First-principles data

- interstitial Zr inside the layer in free-standing monolayer 1T-ZrSe2: rev-vdW-DF2 (remark: a shallow level, mostly set by the cell's size; depends on the cell's size; such values missed their lab check) ε(+/2+) − Ev 0.07 eV, Ec − ε(+/2+) 0.39 eV, (+2/+1) transition level referenced to vacuum -5.69 eV
- clean (001) surface of C54-TiSi2, reaction MoCl5 → MoCl4* + Cl* at a full inhibitor layer of acetic acid (bound by AcOH → C2H3O2* + H*; 3.2 per nm²), A = 1.57 nm², P = 10 Pa: transition-state theory on optB88-vdW//r2SCAN+rVV10 (remark: not checked against measurements; an unconfirmed saddle; other bonds change too; the slab has a lower form; with estimated vibrations) log10(k_−1/s⁻¹) for the reverse step at 400 °C 0.4
- cubic elemental rhodium in Fm-3m, silver diffusing by the vacancy mechanism, substituting for Rh, as a complex with a vacant Rh site: r2SCAN (remark: not checked against measurements) migration energy for three-dimensional diffusion 1.83 eV, maximum saddle-point energy of the dopant-moving jumps, with the lowest dopant–vacancy pair as zero 1.04 eV, solute–vacancy binding energy (positive = attractive) 0.20 eV
- gas-phase dissociation TiMeCl2 → TiMeCl + Cl: B2GP-PLYP-D3(BJ)//ωB97X-D3(BJ) (remark: not checked against measurements) BDE at 0 K 4.81 eV
- amorphous phase of In-Ga-Zn-O with 1:4:1 cation stoichiometry, Ga atom (bonded to 4 O at 1.82 to 1.90 Å) (the 2nd highest in coupling of 3 such), non-defective cell, melt-quench realization 1: LAK on r2SCAN geometries (remark: such values missed their lab check; a learned potential made the glass) gallium-71 quadrupolar coupling C_Q -12.5 MHz
- reaction Al(CH3CH(CH2)CH3)(EtCp)* → Al(CH3CH(CH2)CH3)* + (EtCp)* on Al/Co-terminated CoAl(110): rev-vdW-DF2 (remark: this method puts whole depositions too far uphill; the program warned about an electronic state) reaction energy with each species adsorbed separately 0.06 eV
- H_ad–Fe_W complex, free-standing 2H-phase WS2 single layer: rev-vdW-DF2 (remark: such values missed their lab check) ε(2−/−) − Ev 3.13 eV, Ec − ε(2−/−) -1.27 eV, (-1/-2) transition level referenced to vacuum -2.80 eV
- Si30C10O55H30 supercell representing OSG (SiCOH) with 1 terminal methyl per 3 Si, reaction Si-CH3 + HF → Si-F + CH4 of one molecule with one Si-CH3 bond, one bond chosen for a low TS, 1.83 Å long, coordination 3 O + 1 C at the attacked Si and 3 H + 1 Si at the leaving C, angles to the bond at that C 109°, 111°, 113°: rev-vdW-DF2 on r2SCAN+rVV10 geometries (remark: not checked against measurements; the glass is a bond-switching model) energy of the molecular precursor state relative to the gas-phase molecule plus the empty glass -0.28 eV
- La-doped rutile TiO2 with 2 La replacing Ti and 1 O vacancy per 12 formula units, most stable of the configurations considered, sp. gr. P1, a ≤ b (ideal rutile axes), single domain at 0 K, cell fixed at its stress-free shape and volume: PBEsol (remark: the same calculation in r2SCAN+rVV10 missed its lab check; the rutile cell is probably only metastable; the rutile cell is partly reconstructed; the rutile cell can't hold a distortion that may lower it; the cell is polar, so this may be a frozen ferroelectric's response; undoped rutile TiO2 comes out much too soft) orientationally averaged static dielectric constant 50.9, εs along a 43.2, total (electronic + ionic) dielectric constant along b 70.9, static permittivity εc 38.5
- a-Ga2O3, Ga atom (bonded to 4 O; 3.97 Å from the defect) at interstitial H (charge -1; as a hydroxyl; nearest metals Ga at 2.6 Å, Ga at 2.6 Å, Ga at 2.8 Å, Ga at 2.9 Å and Ga at 3.1 Å): r2SCAN (remark: such values missed their lab check; a learned potential made the glass; metals trap two of the electrons, and in HSE06 such forms are almost never as stable as charge +1; includes a lasting rearrangement of the glass) gallium-71 quadrupolar coupling C_Q 26.9 MHz, η (EFG) 0.49
- adsorbate-free monoclinic HfO2(-111) surface, ordered monolayer of the alcohol C18H38O (R-OH → RO* + H*, R = octadecyl, H* on a surface anion), coverage 4.58 molecules nm⁻², 2 per surface cell: BEEF-vdW on rev-vdW-DF2 geometries (remark: not checked against measurements; protons moved, so the layer isn't quite the equation's product) energy change per molecule on reaction of the gas with the uncoated surface (negative if energy is released) -1.83 eV
- SiO2 on (001)-oriented Si0.5Ge0.5 strained to match the silicon lattice, O atom (bonded to 2 Si at 1.61 to 1.62 Å with an angle of 157°; 4.7 Å into the amorphous SiO2 from the interface) in a stack: PBEsol ΔSCF on HSE06 geometries (remark: atoms' shifts narrowly missed their lab check; one small model of the interface; the alloy is an ordered stand-in) O 1s binding energy shift relative to the average inside the amorphous SiO2 0.13 eV, initial-state contribution to the O 1s core-level shift relative to the mean line inside the amorphous SiO2 0.19 eV, final-state (relaxation) component of the O 1s chemical shift referenced to the mean peak position inside the amorphous SiO2 -0.06 eV